Calculations on a single Mg adatom on Hf(0001) with RPBE (remark: the same calculation in r2SCAN+rVV10 missed its lab check on barriers; the slab's magnetism may be an artefact) yield an activation energy for adatom hopping along the easiest direction of 0.094 eV.
Calculations on a Si atom (bonded to 4 O at 1.60 to 1.75 Å; 2.5 Å from the defect's centre; 4.6 Å into the amorphous SiO2 from the interface at the Si face (0001) of 4H-SiC) at an O vacancy (charge +2; 5.4 Å into the amorphous SiO2 from the interface at the C face (000-1) of 4H-SiC) in a stack of nitrogen-containing SiO2 on the ±(0001) surfaces of 4H-SiC with HSE06 ΔSCF (remark: atoms' shifts narrowly missed their lab check; one small model of the interface; not converged with the cell's size; the frozen core made Si's shifts 12% too large in test molecules; includes this model's interface dipole) yield a Si 2p CLS vs. the mean BE inside defect-free 4H-SiC of 4.36 eV.
With r2SCAN+rVV10, we obtain for the previously adsorbate-free (110) face of rutile-structure SnO2 in which 2 fluorine atoms take the place of each of 1.6 oxygen atoms per nm² (1.29 nm² cell) (remark: sensitive to the slab's thickness) a mean Bader charge before modification of surface Sn bonded to 1 F of the added atoms of 2.55 e, a mean net atomic charge (Bader) after modification, surface Sn with 1 added F neighbors of 2.63 e, an average initial length of the Sn–O back bonds left unbroken by the modification, for surface Sn atoms that bond to 1 added F of 2.081 angstrom and a ⟨d(Sn–O)⟩ of the intact back bonds after modification for surface Sn bonded to 1 of the added F atoms of 2.066 angstrom.
Calculations on an O atom (bonded to 3 Al at 1.82 to 1.87 Å; 2.0 Å from the defect's centre; 1.3 Å into the amorphous Al2O3 from the interface) at an O vacancy (charge +2; 0.6 Å into the amorphous In3GaZn2O8 from the interface) in a stack of bilayer of a-Al2O3 on top of a-In3GaZn2O8 with PBEsol ΔSCF on HSE06 geometries (remark: atoms' shifts narrowly missed their lab check; one small model of the interface; includes a wider rearrangement of the stack; atoms move off their sites) yield an O 1s core-level shift relative to the same atom in the defect-free structure of 2.29 eV, an initial-state O 1s binding energy shift relative to the same atom in the defect-free structure of 2.28 eV and a final-state component of the O 1s CLS vs. the same atom in the defect-free cell of 0.01 eV.
Calculations on CH2NC(CH3)NCH(ads) → CHNC(CH3)NCH(ads) + H(ads) on RuAl(110) with mixed Al/Ru termination with RPBE//rev-vdW-DF2 (remark: not checked against measurements) yield a reaction energy with each species adsorbed separately of -0.29 eV.
With r2SCAN with HSE06 band edges, we obtain for Si on O's site in rhombohedral LaAlO3 (space group R-3c) (remark: an unsure finite-size correction; a charge may not be stable; such peaks were too low in GaN) a PL peak position for radiative hole capture by the +3 charge state of 1.69 eV.
With PW6B95-D3(BJ)//ωB97X-D3(BJ), we obtain for the product complex of the vapor-phase ligand redistribution Hf(CH3)Cl3 + Al(CH3)3 → Hf(CH3)2Cl2 + Al(CH3)2Cl (singlet) (remark: not checked against measurements) a H_rel (298 K, separated reactants as zero) of -68.3 kJ/mol.
With binary-encounter-Bethe (BEB) theory on G0W0 levels//ωB97X-D3(BJ), we obtain for gaseous SiCl(OH)2 (name: chlorodihydroxosilicon) (remark: not checked against measurements) an electron energy at which the ionization cross section peaks of 78 eV.
With r2SCAN with HSE06 band edges, we obtain for Br incorporated on the O sublattice (BrO) in ζ-Nb2O5 (on the 4e site with 2 Nb neighbours at a mean 1.93 Å, in the growth that favours it most, with chemical potentials relative to the elements of -1.08 eV for Br and -3.19 eV for O) (remark: not checked against measurements) an E_form at the VBM (q = +3) of -3.56 eV, an E_form at the VBM (q = +2) of -2.31 eV, an E_form at the VBM (q = +1) of -1.39 eV and an E_form (EF at midgap) of 0.64 eV.
Calculations on Sb at the Σ5 (210)[001] symmetric tilt grain boundary in bcc Mo (one solute atom per 0.89 nm²) with GGA-PBEsol (remark: the same calculation in r2SCAN missed its lab check) yield a min E_seg vs. substitutional solute in bulk Mo (E_seg < 0: segregation favored) of -0.73 eV.
With LAK ΔSCF on r2SCAN geometries, we obtain for an O atom (neighbours Zn at 1.99 Å (which has 5 O), Zn at 2.01 Å (4 O), Zn at 2.07 Å (4 O), In at 2.09 Å (6 O); 2.42 Å from the defect) at interstitial H (charge -1; as H on metal; nearest metals Zn at 1.6 Å, In at 1.9 Å, Zn at 2.7 Å, Zn at 3.0 Å and Zn at 3.1 Å) in amorphous In-Zn-O with In:Zn = 1:3 (remark: not checked against measurements; a learned potential made the glass; usually not the lowest form at this charge; without the cell's charged background, about 0.2 eV higher per unit of positive charge) an O 1s XPS binding energy shift vs. the mean over O atoms in the defect-free film of -0.74 eV.
With HSE, we obtain for Cr on Mg's site in MgO (space group Fm-3m) (charge +1, spin 3/2, about Oh symmetry, nucleus: O with 1 Cr at 2.02 Å and 5 Mg at 2.12 to 2.21 Å, 2.02 Å from the atom with the most spin, mean of 6 alike) a local p-channel spin population (PAW-sphere projection) of 0.004 electrons.
With ωB97M-V//ωB97X-D3(BJ), we obtain for the gas-phase dissociation PtF(acac)⁻ → PtF + acac⁻ (acac: acetylacetonato) (remark: not checked against measurements) a dissociation energy at 0 K of 2.78 eV.
Calculations on the aqueous equilibrium [Hg(H2O)6]²⁺ + Br⁻ ⇌ [HgBr(H2O)4]⁺ + 2 H2O with ωB97M-V/SMD//B3LYP-D4 with no outer waters (remark: this method missed its lab check; the method's mean absolute error on like measurements is 9.3 log units) yield a log10 K_assoc at T = 25 °C of 18.2 and a ΔG°_rxn(25 °C) of -103.9 kJ/mol.
Calculations on the gas-phase dissociation Sc(NH2)(NEtMe)2 → Sc(NEtMe)2 + NH2 with B2GP-PLYP-D3(BJ)//ωB97X-D3(BJ) (remark: not checked against measurements) yield a bond dissociation energy at 0 K of 4.33 eV.
Calculations on polar orthorhombic (Pca21) Hf0.5Zr0.5O2 with Sr on 3.12% of the cation sites and compensating vacancies on 1.56% of the O sites ((001) film at -3% biaxial strain, one quasi-random Zr16Hf15SrO63 cell, uniform polarization reversal with the polar and spacer layers swapping roles) with DFT-LDA (remark: not checked against measurements) yield a ferroelectric switching energy barrier of 59.1 meV per formula unit, an energy difference between the reversed and initial states at fixed dopant positions of 30.8 meV per formula unit and a Ps = ΔP/2 along the c axis of 59.2 μC/cm2.
With r2SCAN+rVV10, we obtain for an I atom (bonded to Hf, and to Ni of the surface; one of 2 alike) of intact adsorbed HfI4 on bare NiSi (010) substrate (Pnma axes, b < a, c) (coverage 0.89 per nm²) (remark: the thin slab distorts; the surface is metastable, as it has a lower form; partly dissociated, with a bond stretched by over 18%; at best metastable, as a reacted form is lower) an I-Hf bond distance of 2.95 angstrom, an I(adsorbate)-Ni(surface) bond distance of 2.76 angstrom and a vertical offset Δz from the highest non-H atom of the pre-adsorption surface of 2.7 angstrom.
With rev-vdW-DF2, we obtain for an ordered monolayer of the phosphonic acid C6H6F9O3P (R-PO(OH)2 → RPO3H* + ½ H2, R = 1H,1H,2H,2H-perfluorohexyl) on unmodified rhodium (111) (2.68 molecules per nm², 1 per cell) (remark: this kind of calculation missed its lab check) a film thickness from the topmost atom of the uncoated substrate to the topmost atom of the monolayer, ignoring hydrogen of 9.1 angstrom.
With r2SCAN-D4//ωB97X-D3(BJ), we obtain for the reactant-side complex (MoOF4 + Si(OSiH3)3 → MoF4 + Si(O)(OSiH3)3, gas phase) (doublet; second reactant: a molecular model of an E′ centre, which is a threefold Si with an unpaired electron; surface modeled: silica) (remark: not checked against measurements) a H_rel (298 K, separated reactants as zero) of -17.9 kJ/mol.
With DD-PBE0, we obtain for one incorporated water molecule, molecular or as an OH pair, in amorphous Ga-Zn-O with atomic ratio Ga:Zn = 5:1 (remark: a learned potential made the glass; not checked against measurements, and a related check on crystals missed) a standard deviation over sites neighboring voids of the energy change on splitting the molecule into two hydroxyls of 0.29 eV.
Calculations on lithium and phosphorus co-doped zinc blende GaN, 8.33 at.% Li and 8.33 at.% P on the cation sublattice (stress-free, one quasi-random Ga40Li4P4N48 cell) with r2SCAN+rVV10 (remark: not checked against measurements) yield an a-axis lattice constant of 4.453 angstrom.
With DD-PBE0 on HSE06 geometries, we obtain for C on O's site in bixbyite In2O3 (space group Ia-3) (charge +3, spin 1/2, about C1 symmetry, nucleus: In with 5 O at 2.11 to 2.18 Å, 3.32 Å from the atom with the most spin) (remark: this charge is never the stable one; the isotropic part lacks core polarization) an isotropic part of the ¹¹⁵In hyperfine interaction of 916 MHz and a ¹¹⁵In anisotropic HF coupling A_aniso (A∥ = A_iso + 2A_aniso) of 35.4 MHz.
With HSE06 (partly with r2SCAN force constants) + T-matrix and Boltzmann transport, we obtain for vanadium incorporated on the Si sublattice in β-N4Si3 (charge +1, no free-carrier scattering, 1e20 defects/cm³) (remark: the same calculation in r2SCAN missed its lab check on dopants that give free carriers; this method makes the pure crystal's conductivity far too high) an average phonon-defect scattering rate at 2 THz due to the mass difference only of 0.091 ns⁻¹, an average phonon-defect scattering rate at 3 THz due to the mass difference only of 0.68 ns⁻¹, an average phonon-defect scattering rate at 4 THz due to the mass difference only of 1.9 ns⁻¹, an average phonon-defect scattering rate at 6 THz due to the mass difference only of 18 ns⁻¹, an average phonon-defect scattering rate at 8 THz due to the mass difference only of 34 ns⁻¹ and an average phonon-defect scattering rate at 12 THz due to the mass difference only of 28 ns⁻¹.
With GGA-PBEsol, we obtain for antipolar Pbca-Hf0.75Zr0.25O2 with 6.25% of the host cations replaced by lanthanum and 1.56% of the oxygen sites left vacant to compensate (stress-free, one quasi-random Hf23Zr7La2O63 cell) (remark: not checked against measurements) an energy above the polar orthorhombic phase (Pca2_1) of -8.1 meV per formula unit.